Computed values

Task: estimate the r2SCAN result for CuS2O7 (space group P-1).
Answer: volume 13.7 Å³/atom

Q: What does r2SCAN give for monoclinic As₂BiP₃Sc₆ (space group No. 12)?
A: The states at the Fermi level per eV per atom of its element (Sc 3d) is 0.18, the states at the Fermi level per eV per atom of its element (Bi 6s) is 0.001, the states at the Fermi level per eV per atom of its element (Bi 6p) is 0.20, the states at the Fermi level per eV per atom of its element (As 4s) is 0.001, the states at the Fermi level per eV per atom of its element (As 4p) is 0.085 and the states at the Fermi level per eV per atom of its element (P 3p) is 0.065.

Task: estimate the r2SCAN result for monoclinic Br₂Ca₂HgO₂ (space group No. 12).
Answer: formation energy -2.12 eV/atom

Task: estimate the r2SCAN+rVV10 result for Sr3Mg2Bi4 (space group C2/m).
Answer: states at the Fermi level per eV per atom of its element (Sr 4d) 0.11, states at the Fermi level per eV per atom of its element (Bi 6s) 0.009 and states at the Fermi level per eV per atom of its element (Bi 6p) 0.28

Task: estimate the r2SCAN result for hexagonal yttrium iron aluminum sulfide (Y₃FeAlS₇) (space group No. 173).
Answer: electron density of states mass 7.0 m_e, effective density of conduction states at 300 K 4.7e+20 per cm³, distance to the next conduction band of its spin 0.20 eV, hole mass 4.2 m_e, hole density of states mass 4.1 m_e and effective density of valence states at 300 K 2.1e+20 per cm³

Q: What does r2SCAN give for tetragonal intermetallic PdIn₂ (space group No. 140)?
A: The wavelength (dip in reflectance) is 530 nm and the reflectance (dip in reflectance) is 56 %.

Task: estimate the r2SCAN result for TaNb12Ir3 (space group Pmmm).
Answer: colour CIELAB (L*) 85, colour CIELAB (a*) -1, colour CIELAB (b*) 2 and colour CIELAB (C*) 2

Task: estimate the r2SCAN+rVV10 result for vacancy-ordered double perovskite Cl₆Rb₂Te (space group No. 225).
Answer: elastic constant (C11) 27.2 GPa, elastic constant (C12) 13.3 GPa and elastic constant (C44) 11.7 GPa

Q: What does r2SCAN give for the 119Sn nuclear gamma resonance (NGR) spectrum of orthorhombic gold scandium tin sulfide (AuScSnS₃) (space group No. 62)?
A: The isomer shift against CaSnO3 or SnO2 (Sn) is 3.25 mm/s, the quadrupole splitting (Sn) is -1.14 mm/s, the field gradient Vzz (Sn) is 12.4 ×10²¹ V/m² and the field gradient's asymmetry (Sn) is 0.82.

Task: estimate the r2SCAN result for NbCuGa2 (space group P4/mmm).
Answer: electrons per atom (filled shells, Ga 4p) 2.2 and band centre from the Fermi level (filled shells, Ga 4p) -4.16 eV

Task: estimate the r2SCAN+rVV10 result for Cs5RbBi2 (space group P-6m2).
Answer: electrons per atom (filled shells, Cs 5p) 6.0, band centre from the valence band top (filled shells, Cs 5p) -10.07 eV, electrons per atom (filled shells, Rb 4p) 6.0, band centre from the valence band top (filled shells, Rb 4p) -12.55 eV, electrons per atom (filled shells, Bi 6s) 1.8 and band centre from the valence band top (filled shells, Bi 6s) -8.98 eV

Q: What does r2SCAN give for rhombohedral calcium titanium oxide (CaTiO₃) (space group No. 167)?
A: The nearest neighbours (Ti–O) is 1.95 Å and the nearest neighbours (Ca–O) is 2.34 Å.

Q: What does r2SCAN give for tetragonal ordered CaRh₂Sn₁.₅Ge₀.₅ (space group No. 115)?
A: The states at the Fermi level per eV per atom of its element (Ca 3d) is 0.35, the states at the Fermi level per eV per atom of its element (Rh 4d) is 0.45, the states at the Fermi level per eV per atom of its element (Sn 5s) is 0.046, the states at the Fermi level per eV per atom of its element (Sn 5p) is 0.40, the states at the Fermi level per eV per atom of its element (Ge 4s) is 0.039 and the states at the Fermi level per eV per atom of its element (Ge 4p) is 0.56.

Q: What does r2SCAN+rVV10 give for rhombohedral GeLa₈S₃Te₄ (space group No. 166)?
A: The permittivity at 633 nm (ε1) is 2.1 and the permittivity at 633 nm (ε2) is 4.0.

Q: What does r2SCAN+rVV10 give for K4PI (space group Pnma)?
A: The field gradient Vzz (P) is -2.74 ×10²¹ V/m², the field gradient's asymmetry (P) is 0.37, the field gradient Vzz (I) is 2.83 ×10²¹ V/m², the field gradient's asymmetry (I) is 0.29, the quadrupole coupling size (I) is 47.1 MHz and the highest NQR line (I) is 13.9 MHz.

Q: What does r2SCAN+U give for monoclinic nickel fluoride (Ni₂F₅) (space group No. 12)?
A: The interband onset is 0.61 eV, the sunlight absorbed by an opaque piece is 76 %, the daylight through a 10 nm film is 84 %, the width of hyperbolic range is 0.25 eV and the mean interband ε2 from 800 to 2500 nm is 5.6.